- AsIn3Se6 (P-1), (01-1) slab: r²SCAN+rVV10 (remark: perhaps lowered by a distortion) surface energy 0.30 J/m^2